1. chlorine transfer to the surface (SiCl4* → SiCl3* + Cl*) on tetragonal WSi2(112) with Si termination and an initial Si adatom density of 14.5 nm⁻², surface cell area 1.24 nm²: optB88-vdW//rev-vdW-DF2 (remark: the same calculation in rev-vdW-DF2 missed its lab check on clean surfaces' barriers; an adsorbed state may be short-lived; the search may have missed a lower arrangement of the layer; the saddle is mainly another motion than the bond's breaking) Ea from the adsorbed reactant 0.44 eV
2. surface dissociation step CH3N(CH2)CH3* + * → CH3N(CH)CH3* + H* on Al/Ru-terminated RuAl(110): optB88-vdW//rev-vdW-DF2 (remark: the same calculation in rev-vdW-DF2 missed its lab check) Ea from the adsorbed reactant 0.27 eV
3. MoO2Cl2* dissociation to MoOCl2* + O* on CH3/Mo(110) with 3.6 CH3 species/nm², surface cell area 1.12 nm²: r2SCAN+rVV10//rev-vdW-DF2 (remark: the same calculation in rev-vdW-DF2 missed its lab check on clean surfaces' barriers) Ea from the adsorbed reactant 0.15 eV
4. the reaction N2O* → NO* + N* on Ir(111) precovered with 2.9 CH2CHCH2 per nm², 1.03 nm² cell: optB88-vdW//rev-vdW-DF2 (remark: the same calculation in rev-vdW-DF2 missed its lab check on clean surfaces' barriers; the barrier may be far too high, as the path may not begin at the reactant's lowest pose) Ea from the adsorbed reactant 0.84 eV, Ea,rev (from separately adsorbed products) 1.88 eV, transition-state energy referenced to the vapour-phase reactant -0.15 eV, transition-state energy relative to that on the clean surface, both referenced to the gas phase 0.06 eV
5. CF3C(O)2CC(CF3)O* dissociation to CF3C(O)CC(CF3)O* + O* at the (100) surface of rhodium: r2SCAN+rVV10//rev-vdW-DF2 (remark: the same calculation in rev-vdW-DF2 missed its lab check) Ea from the adsorbed reactant 0.27 eV
6. AlHF* dissociation to AlF* + H* at the (111) surface of platinum: r2SCAN+rVV10//rev-vdW-DF2 (remark: the same calculation in rev-vdW-DF2 missed its lab check; the saddle is mainly another motion than the bond's breaking) Ea from the adsorbed reactant 0.07 eV
7. reaction Ru(Me-amd)2(CO)2* → Ru(Me-amd)2(CO)* + CO* on Ru(0001) precovered with 15.7 Zn per nm², 1.59 nm² cell, Me-amd: N,N'-dimethylacetamidinate: RPBE//rev-vdW-DF2 (remark: the reactant is unbound in this method, so this means little) Ea from the adsorbed reactant 2.65 eV
8. reaction Al(N(CH3)2)2(Cp)* → Al(N(CH3)2)2* + (Cp)* on Al-terminated D023-ZrAl3(110): r2SCAN+rVV10//rev-vdW-DF2 (remark: the same calculation in rev-vdW-DF2 missed its lab check) Ea from the adsorbed reactant 0.52 eV, transition-state energy referenced to the vapour-phase reactant -2.68 eV
9. AlCl* → Al* + Cl* bond scission on Al/Rh-terminated RhAl (110) pre-covered with 7.9 P nm⁻², surface cell area 1.01 nm²: optB88-vdW//rev-vdW-DF2 (remark: the same calculation in rev-vdW-DF2 missed its lab check on clean surfaces' barriers; the surface itself rearranges; the layer rearranges into a lower form than its reference; the layer has a lower arrangement that the search missed; the barrier may be too high, as the path starts above the reactants' lowest state; counts from the reactant's rearranged layer; the top may be too high, as its layer is in a higher form than the reactant's; the search may have missed a lower arrangement of the layer) Ea from the adsorbed reactant 1.96 eV
10. reaction Co(tmeda)(CH3)Cl* → Co(tmeda)Cl* + CH3* on Co(0001), tmeda: tetramethylethylenediamine: RPBE//rev-vdW-DF2 (remark: only an estimate, as no saddle converged) Ea from the adsorbed reactant 0.88 eV
11. SiH3N(CH3)2* → N(CH3)2* + SiH3* step on a mixed Ni/Si-terminated NiSi(111) slab carrying 1.7 co-adsorbed CH2CHCH2 per nm², surface cell area 1.16 nm²: optB88-vdW//rev-vdW-DF2 (remark: the same calculation in rev-vdW-DF2 missed its lab check on clean surfaces' barriers; an adsorbed state may be short-lived) Ea from the adsorbed reactant 0.15 eV
12. elementary step MoF3* → MoF2* + F* on Si-terminated MoSi2(10-11) (hexagonal phase): rev-vdW-DF2 (remark: this method missed its lab check; the surface itself rearranges; a bond is so stretched that an adsorbate may be little more than its pieces; the saddle has no imaginary mode on a rigid slab; the path may not begin at the reactant's pose) Ea from the adsorbed reactant 0.17 eV
13. NiCl2* dissociation to NiCl* and Cl* on the Al/Ni-terminated NiAl(110) surface at a preadsorbed H coverage of 12.8 nm⁻², surface cell area 0.94 nm²: rev-vdW-DF2 (remark: this method missed its lab check on clean surfaces' barriers; the layer rearranges into a higher form than its reference, and a lower one may exist; the barrier may be too high, as the path starts above the reactants' lowest state; the saddle has no imaginary mode on a rigid slab) Ea from the adsorbed reactant 0.46 eV
14. surface dissociation step CCHNH2* + * → CCHNH* + H* on Co/Si-terminated CoSi2(110): r2SCAN+rVV10//rev-vdW-DF2 (remark: the same calculation in rev-vdW-DF2 missed its lab check) Ea from the adsorbed reactant 0.99 eV
15. reaction Cu(hfac)(vtms)* → Cu(CF3C(O)CC(CF3)O)(vtms)* + H* on Al-terminated θ-CuAl2(001) precovered with 1.6 hfac per nm², 1.83 nm² cell, hfac: hexafluoroacetylacetonate, vtms: vinyltrimethylsilane, SiC5H12: r2SCAN+rVV10//rev-vdW-DF2 (remark: the same calculation in rev-vdW-DF2 missed its lab check on clean surfaces' barriers; the surface itself rearranges; the layer rearranges into a higher form than its reference, and a lower one may exist) Ea from the adsorbed reactant 2.38 eV, transition-state energy referenced to the vapour-phase reactant -0.52 eV
16. dissociation of adsorbed NiI2 into NiI* and I* on Al-terminated Ni2Al3(10-11): r2SCAN+rVV10//rev-vdW-DF2 (remark: the same calculation in rev-vdW-DF2 missed its lab check) Ea from the adsorbed reactant 0.18 eV
17. reaction Si3H8* → SiH3SiHSiH3* + H* on Co/Si-terminated CoSi(100) precovered with 1.9 (Cp) per nm², surface cell area 1.56 nm²: optB88-vdW//rev-vdW-DF2 (remark: the same calculation in rev-vdW-DF2 missed its lab check on clean surfaces' barriers; an adsorbate has partly split; an adsorbed state may be short-lived; it may split as it lands) Ea from the adsorbed reactant 0.31 eV
18. reaction C2* → 2 C* on Ru/Si-terminated CsCl-type RuSi(110) precovered with 12.3 Si per nm², surface cell area 0.97 nm²: rev-vdW-DF2 (remark: this method missed its lab check on clean surfaces' barriers; the surface itself rearranges; the saddle has no imaginary mode on a rigid slab) Ea from the adsorbed reactant 1.44 eV
19. reaction Rh(CH2CHCH2)(CO)2* → Rh(CH2CCH2)(CO)2* + H* on Si-terminated MnP-type RhSi(011) (axes b < a < c) precovered with 3.8 N(CH3)2 per nm², surface cell area 1.58 nm²: rev-vdW-DF2 (remark: this method missed its lab check on clean surfaces' barriers; the barrier may be too low, as DFT didn't follow the whole path) Ea from the adsorbed reactant 1.74 eV, transition-state energy referenced to the vapour-phase reactant -0.40 eV, transition-state energy relative to that on the clean surface, both referenced to the gas phase 0.61 eV
20. reaction Hf(HCl)(NH2)Cp2Cl* → Hf(NH2)Cp2Cl* + HCl* on Hf/N-terminated HfN(100): RPBE//rev-vdW-DF2 (remark: an adsorbate's ring lies on the surface, and has nearly left its metal; only an estimate, as no saddle converged; a reactant or product has no intact minimum; further bonds break past the saddle; the top lies below the separated reactants or products) Ea from the adsorbed reactant -0.13 eV